PBEsol ΔSCF on r2SCAN+rVV10 geometries run on amorphous HfO₂ surface at a coverage of 6.7 OH per nm², Hf atom (in C12H33HfN4; bonded to 4 N, and to 2 O of the surface) of reacted Hf(NEtMe)4 (turned into C12H33HfN4 (with H from the slab, on O)), coverage = 0.42/nm2 (remark: not checked against measurements; one small patch, and a learned potential made the glass; other products may be lower; less sure for a transition metal in a compound) finished: Hf 4f7/2 binding energy shift relative to Hf bonded to 4 N in gas-phase Hf(NEtMe)4 = -0.49 eV